Calculated properties

Calculations on the first transition structure for solution-phase (water) oxidation of the Ge–Si linkage of Ge(SiH3)(OH)2–SiH3, a cluster model of SiGe, by H2O2 (6 further explicit waters, etchant at 1 mol/L, multistep oxidation; at this point: Si-O forms and 2 H transfers) with B3LYP-D4/C-PCM yield a r(Ge–Si_leaving) of 2.415 Å and an imaginary frequency (absolute value) of 634 cm^-1.
With B3LYP-D4/C-PCM, we obtain for the first transition state in the aqueous cleavage of the Ge-Si bond of Ge(OH)3-SiH3 (a cluster model of SiGe) by HF with H3O⁺ (3 further explicit waters, etchant at 1 mol/L, its parts already together, associative path; at this point: Ge-F forms and 2 H transfers) a r(Ge–Si_leaving) of 2.388 Å, an imaginary frequency (absolute value) of 170 cm^-1, a length of the partially formed Ge-F bond of 2.287 Å and an angle of the bond being formed to the leaving-group bond of 80 °.